According to a mean-field microkinetic model on r2SCAN+rVV10//rev-vdW-DF2 (worse than guessing on published processes), Ni$_2$Si thermal ALD (Ni(PF$_3$)$_4$ → Si$_3$H$_8$) on Ni-terminated delta-Ni$_2$Si(100) (b < a < c) (doses: 10 Pa for 2 s then 100 Pa for 10 s, with 5 s purges) (remark: this model missed its lab check; growth from the precursor alone may be false; saturation is unsure, as dense layers rebuild the surface; unlimited, CVD-like growth from an endless supply of gas, off the film's composition) has a net Ni growth per cycle (400 °C) of 0.53 atoms/nm² and a net Si growth per cycle (400 °C) of 1.1 atoms/nm².
According to r2SCAN+rVV10, SiH$_4$ on Cl-terminated Si$_{0.5}$Ge$_{0.5}$(100)-(2×1), with one Cl per dimer atom (molecular adsorption, coverage 0.82 nm⁻²) (remark: one random arrangement of the alloy) has a deformation energy of the surface of 0.00 eV, a deformation energy of the adsorbate of 0.00 eV, an interaction energy of the deformed adsorbate and surface of -0.14 eV, a nonlocal dispersion term of the adsorption energy of -0.09 eV, a zero-point energy change on adsorption of 0.02 eV and a highest harmonic wavenumber of the adsorbate of 2242 cm-1.
At the HSE06 (partly with r2SCAN force constants) + T-matrix and Boltzmann transport level, Co on Al's site in α-Al2O3 in R-3c (neutral, averaged over directions) (remark: the same calculation in r2SCAN missed its lab check) shows a threshold defect concentration (lowering the lattice thermal conductivity at 300 K by 10%) of 1.8e+20 cm⁻³.
According to HSE, germanium at the indium position paired with a fluorine interstitial defect (Ge$_\text{In}$–F$_\text{i}$) in bixbyite In$_2$O$_3$ in Ia-3 (charge +1, spin 1/2, on the In site with 6 O at a mean 2.18 Å, about C1 symmetry, nucleus: In with 6 O at 2.12 to 2.28 Å, 3.55 Å from the atom with the most spin) (remark: a lower, rearranged state exists; the isotropic part lacks core polarization) has a principal ¹¹⁵In hyperfine value (smallest in size) of -13.3 MHz, a principal ¹¹⁵In hyperfine value (middle in size) of -14.3 MHz and a principal ¹¹⁵In hyperfine value (largest in size) of -15.6 MHz.
According to B2GP-PLYP-D3(BJ)//ωB97X-D3(BJ), dissociative electron capture by gaseous GaBrI to give GaBr + I⁻ (remark: not checked against measurements) has a thermochemical threshold energy at 0 K of -1.91 eV.
At the rev-vdW-DF2//r2SCAN+rVV10 level, the reaction BCl3 → BCl2* + Cl* on dried amorphous SiO2, with strained, exposed Si and 1.4 free OH per nm² (1.45 nm² cell) (remark: r2SCAN+rVV10 missed its lab check on barriers; one patch of a glass that a learned potential made; the slab has a lower form) shows an activation barrier (from the adsorbed state) of 0.29 eV and a transition-state energy (relative to the separated reactants) of -0.16 eV.
At the optB88-vdW//rev-vdW-DF2 level, the reaction Rh(acac)(CO)2(g) + 6 HCOOH(g) → Rh(s) + 13 CO(g) + 13/2 H2(g) + 3 H2O(g) (acac: acetylacetonate) (remark: this method missed its lab check, putting depositions too far uphill) shows an electronic reaction energy of 13.43 eV, a reaction free energy with each gas at 1 bar (200 °C) of 0.89 eV, a reaction free energy with each gas at 1 bar (300 °C) of -1.29 eV and a reaction free energy with each gas at 1 bar (400 °C) of -3.46 eV.
At the B3LYP-D4/C-PCM level, the first transition state in the aqueous cleavage of the Ge-Ge bond of GeH(OH)2-GeH3 (a cluster model of germanium) by HF2⁻ (3 further explicit waters, etchant at 1 mol/L, associative path; at this point: Ge-F forms) shows a Ge-Ge distance (bond to the leaving group) of 2.428 Å, a magnitude of the imaginary frequency of 51 cm-1, a Ge-F distance (forming bond) of 2.514 Å and an angle between the forming bond and the bond to the leaving group of 83 degrees.
At the HSE level, a substitutional zinc atom paired with an oxygen interstitial defect (Zn$_\text{Si}$–O$_\text{i}$) in diamond cubic Si in Fd-3m (ground-state configuration in each charge state) shows a transition level above valence band (0/-1) of 0.97 eV, a pressure coefficient of the transition level's height above the valence band (0/-1) of 43 meV/GPa and a pressure coefficient of the transition level's depth below the conduction band (0/-1) of -61 meV/GPa.
At the transition-state theory on optB88-vdW//r2SCAN+rVV10 (no better than guessing on published processes) level, the initial uptake of bis(ethylcyclopentadienyl)ruthenium after the inhibitor pivalic acid (100 Pa; a full layer wherever it stays) on uncovered Cu(111) compared with a SiOCH surrogate, methylated amorphous SiO$_2$ carrying 2.8 Si-bound CH$_3$ and 1.4 OH per nm² (precursor partial pressure 10 Pa) (remark: r2SCAN+rVV10 missed its lab check on sticking probabilities; first steps on ideal surfaces, not a film's selectivity; one patch of a glass that a learned potential made; the slab may have a lower form; this approach missed its lab check on selectivity; uptake on Cu(111) is rough; uptake on SiOCH may be too high) shows a log10 of the uptake rate on Cu(111) over that on SiOCH (150 °C) of -0.1, a log10 of the uptake rate on Cu(111) over that on SiOCH (250 °C) of -1.0 and a log10 of the uptake rate on Cu(111) over that on SiOCH (350 °C) of -1.2.
At the HSE06 on r2SCAN geometries level, an In atom (bonded to 5 O; 3.79 Å from the defect) at an O vacancy holding two H (charge 0; as one H on metal and a hydroxyl; the missing O was bonded to 3 In; nearest metals In at 2.0 Å, In at 2.1 Å, In at 2.3 Å, Zn at 3.0 Å and Zn at 3.2 Å) in amorphous InGaZnO4 (remark: such values missed their lab check, which had only other elements; a learned potential made the glass; it may ionize in a larger cell; includes a lasting rearrangement of the glass) shows a quadrupole coupling C_Q of ¹¹⁵In of 400 MHz.
At the detailed balance with unit sticking on r2SCAN+rVV10//rev-vdW-DF2 level, the SiCl$_3$N(C(CH$_3$)(NCH$_3$))(CH$_3$) adsorbate on Co–Si-terminated CoSi(100) (remark: the same calculation in rev-vdW-DF2 missed its lab check on binding energies; a lower, chelated state may have been missed; the slab's lower magnetic state isn't used) shows a log10 of the desorption rate constant in s⁻¹ (200 °C) of 4.2, a log10 of the desorption rate constant in s⁻¹ (300 °C) of 6.8 and a log10 of the desorption rate constant in s⁻¹ (400 °C) of 8.7.
According to HSE, nitrogen at the oxygen position paired with a hydrogen interstitial defect (N$_\text{O}$–H$_\text{i}$) in zircon-type HfSiO$_4$ (charge +1, spin 1/2, about C1 symmetry, nucleus: Si with 3 O at 1.60 to 1.61 Å and 1 N at 1.75 Å, 1.75 Å from the atom with the most spin) (remark: this charge is never the stable one; the isotropic part lacks core polarization) has an isotropic ²⁹Si hyperfine coupling a of 28.5 MHz and an axial ²⁹Si hyperfine coupling b (A∥ = a + 2b) of -0.31 MHz.
According to r²SCAN, HfO$_2$ (polar orthorhombic, No. 29) doped with Sc and Nb on 6.25% and 6.25% of the cation sites respectively (zero stress, one Hf$_{28}$Sc$_2$Nb$_2$O$_{64}$ SQS supercell, coherent switching, oxygen moving across the cation planes, Pbcm pathway) (remark: not checked against measurements) has a switching barrier of 169.5 meV per formula unit, an energy of the reversed state relative to the start, with the dopants left in place of 1.3 meV per formula unit and a spontaneous polarization (half the charge switched along c) of 69.3 μC/cm².
According to r2SCAN ΔSCF, a nitrogen antisite on the aluminum site (N$_\text{Al}$) in wurtzite AlN (charge 0, atom: Al with 4 N at 1.80 to 1.91 Å, 4.0 Å from the defect) (remark: such values missed their lab check, which had only other elements) has a core-level Al 2p binding-energy shift (relative to the perfect crystal) of -0.70 eV, an initial-state part of the Al 2p shift (relative to the perfect crystal) of -0.69 eV and a final-state (screening) part of the Al 2p shift (relative to the perfect crystal) of -0.01 eV.
According to RPBE//rev-vdW-DF2, the reaction Si3H8* → SiH3SiH2* + SiH3* on Ni/Si-terminated NiSi(010) (axes b < a < c) (remark: an adsorbate has partly split) has an activation barrier from the adsorbed reactant of 0.84 eV.